First-principles data

r²SCAN gives CaZrN2 in R-3m a volume of 13.3 Å³ per atom.